Computed values

α-cristobalite SiO2(101) with 4.9 single silanols per nm², band of the symmetric Si-C stretch of CH3 bonded to Si (mixed with the symmetric Si-O stretch of O bonded to two Si; one mode per cell) at the reacting site before the step O-SiMe3* + AlMe2(OiPr) → O-AlMe(OiPr)* + SiMe4 (earlier: SiMe3(NMe2) binds at O-H and loses NMe2 as HNMe2), 1.6 nm² cell; GGA-PBEsol (remark: not checked against measurements; less sure, as it couples to atoms that were held); infrared intensity per cell for polarization perpendicular to the surface 5.2 km/mol